C on O's site near the interface of amorphous SiO2 on amorphous InGaZnO4, 1.2 Å into the amorphous SiO2 from interface 1 / TASK (remark: one site in one model; includes a wider rearrangement of the stack; the same calculation in HSE06 missed its lab check) / +2/-1 CTL referenced to the VBM of amorphous InGaZnO4: 1.97 eV
N on O's site with added F near the interface of amorphous Al2O3 on amorphous InGaZnO4, 0.2 Å into the amorphous InGaZnO4 from interface 1 / TASK (remark: one site in one model; a metastable level in HSE06; includes a wider rearrangement of the stack; its depth differs with its charge; the same calculation in HSE06 missed its lab check) / +2/+1 CTL referenced to the VBM of amorphous InGaZnO4: 1.11 eV